Calculated properties

We ran r2SCAN+rVV10 on the etch step (*O)3SiF + PF3(g) → (*O)2SiF2 + *OPF2 (PF3 breaking the Si-O back bond) on hydroxylated α-cristobalite SiO2(101) (4.9 OH/nm², single silanols) (1.63 nm² cell) (remark: so low a frequency is only rough) and found that its TS imag. freq. (lower limit) is 172 cm-1.

We ran r2SCAN+rVV10 on the reaction GaCH3(g) + H* → GaH(CH3)* (insertion in a surface bond) at a surface Si atom on 2×1-reconstructed silicon (001) surface passivated with hydrogen (2.36 nm² cell) (remark: so low a frequency is only rough) and found that its lower bound on the imaginary barrier frequency ω‡ is 139 cm-1.